First-principles data

Pb₃TeSe₈ (R3̄m); r2SCAN+rVV10; mean atomic volume 26.8 Å³/atom
TiNbWAg (Pmmm); rev-vdW-DF2; mean atomic volume 16.8 Å³/atom